Computed values

We ran a mean-field microkinetic model on rev-vdW-DF2 (worse than guessing on published processes) on Mo thermal ALD on Mo(321) with MoF6 as the precursor and Si2H6 as the co-reactant (doses: 10 Pa for 2 s then 100 Pa for 10 s, with 5 s purges) (remark: this model missed its lab check; every site acts as a step edge in the model; some by-products' volatility is assumed; by-products leave only because the model's crowding weakens their binding; self-limited growth) and found that its net Mo growth per cycle (100 °C) is 1.6 atoms/nm², its net Mo growth per cycle (200 °C) is 9.2 atoms/nm², its net Mo growth per cycle (300 °C) is 9.3 atoms/nm² and its net Mo growth per cycle (400 °C) is 9.4 atoms/nm².